crystal; symmetry; case; functional; remark; result
hexagonal ordered Sn1.5Si1.5N4; No. 174; sulfur at the nitrogen position (next to 3 Si), 1 in 16; r2SCAN meta-GGA; doubtful; "net spin moment of the cell 0.184 μB; largest spin moment on one atom 0.011 μB"
chalcopyrite MgSiN2; -; aluminum at the silicon position, 12.5% Al; r2SCAN meta-GGA; doubtful; net spin moment of the cell 1 μB
trigonal MoSTe; No. 164; neutral tellurium vacancy defect, under -0.8% of biaxial strain in the (0001) plane (on the ordered crystal's own axes), 24-atom cell; optB86b-vdW; doubtful; "net spin moment of the cell 0.121 μB; largest spin moment on one atom 0.037 μB"
trigonal WMoSe2Te2; No. 156; phosphorus at the selenium position (site 1 of 4), 1 in 12; rev-vdW-DF2; doubtful; "net spin moment of the cell 0.423 μB; largest spin moment on one atom 0.056 μB"
cubic sodium calcium yttrium selenide Na3CaYSe4; No. 215; titanium at the yttrium position, 1 in 4; DFT (PBEsol); -; "net spin moment of the cell 1 μB; largest spin moment on one atom 0.952 μB"
Ge3Si3N8; R3; neutral N vacancy (next to 1 Ge and 2 Si), 28-atom cell; DFT-LDA; -; "net spin moment of the cell 1 μB; largest spin moment on one atom 0.181 μB"
monoclinic barium sulfide BaS2; No. 15; neutral barium vacancy defect, 24-atom cell; AM05; doubtful: the moment doesn't fit the electron count, so bands are partly filled on this k-mesh; "net spin moment of the cell 1.72 μB; largest spin moment on one atom 0.171 μB"
trigonal GeBi2Sb2Te7; No. 164; neutral tellurium antisite on the bismuth site, 36-atom cell; rev-vdW-DF2; doubtful; "net spin moment of the cell 0.110 μB; largest spin moment on one atom 0.015 μB"
trigonal ordered Hf0.75Zr0.25S2; No. 164; neutral sulfur vacancy defect (site 2 of 4), 36-atom cell; DFT (PBE); doubtful; net spin moment of the cell 0.000 μB
tetragonal potassium platinum chloride K2PtCl4; No. 123; sulfur at the chlorine position, 1 in 16; DFT (PBE); -; "net spin moment of the cell 1 μB; largest spin moment on one atom 0.302 μB"
rhombohedral ordered Sc0.5Al0.5N; No. 160; neutral aluminum vacancy defect, 28-atom cell; SCAN; -; "net spin moment of the cell 3 μB; largest spin moment on one atom 0.556 μB"
hexagonal HfSiO4; No. 187; phosphorus at the oxygen position (next to 1 Si), 1 in 24; DFT-LDA; -; "net spin moment of the cell 1.001 μB; largest spin moment on one atom 0.330 μB"
tetragonal HfZrSi2O8; No. 119; boron at the silicon position (site 2 of 2), 1 in 8; r2SCAN meta-GGA; -; "net spin moment of the cell 1 μB; largest spin moment on one atom 0.164 μB"
trigonal ordered Cd0.5Zn0.5O; No. 156; neutral zinc vacancy defect (site 1 of 2), 32-atom cell; PBEsol+D3; doubtful: the moment doesn't fit the electron count, so bands are partly filled on this k-mesh; "net spin moment of the cell 1.763 μB; largest spin moment on one atom 0.365 μB"
trigonal TiPBr; No. 156; germanium at the phosphorus position, 1 in 9; HSE06 hybrid DFT; -; "net spin moment of the cell 1 μB; largest spin moment on one atom 0.231 μB"
trigonal vanadium selenide VSe2; No. 164; chlorine at the selenium position, under +1.5% of biaxial strain in the (0001) plane, 1 in 16; DFT-LDA; doubtful; net spin moment of the cell 1.474 μB
GeSb2STe3; -; neutral antimony antisite on the sulfur site in a sheet, 28-atom cell; HSE06 hybrid DFT; doubtful; net spin moment of the cell 0.988 μB
monoclinic ordered MoS0.75Te1.25; No. 6; neutral interstitial molybdenum, 24-atom cell; rev-vdW-DF2; doubtful: the moment doesn't fit the electron count, so bands are partly filled on this k-mesh; "net spin moment of the cell 1.781 μB; largest spin moment on one atom 0.928 μB"
orthorhombic potassium manganese sulfide K2MnS2; No. 72; barium at the potassium position, 25% Ba; DFT (PBEsol); -; "net spin moment of the cell 9 μB; largest spin moment on one atom 3.693 μB"
zinc oxide ZnO; -; neutral zinc vacancy defect, 36-atom cell; PBE+D3; doubtful: the moment doesn't fit the electron count, so bands are partly filled on this k-mesh; "net spin moment of the cell 1.856 μB; largest spin moment on one atom 0.266 μB"
tetragonal potassium tantalum niobium oxide K2TaNbO6; No. 123; neutral oxygen vacancy defect (next to 2 Nb), 30-atom cell; DFT (PBE); doubtful; "net spin moment of the cell 0.220 μB; largest spin moment on one atom 0.119 μB"
trigonal gallium aluminum arsenide Ga2AlAs3; No. 156; iron at the gallium position (site 1 of 2), 1 in 8; DFT (PBE); doubtful: the moment doesn't fit the electron count, so bands are partly filled on this k-mesh; "net spin moment of the cell 3.286 μB; largest spin moment on one atom 2.801 μB"
trigonal TiSiC2; No. 156; phosphorus at the carbon position (site 4 of 6), 1 in 18; DFT (PBE); doubtful; net spin moment of the cell 0.935 μB
rhombohedral ZnSiN2; No. 160; copper at the zinc position, 1 in 7; DFT (PBE); doubtful; "net spin moment of the cell 1 μB; largest spin moment on one atom 0.330 μB"